DFT results

Q: What does r2SCAN give for Cu₃Zn₄S₆ (P3m1, #156)?
A: The V/N is 18.1 A^3/atom.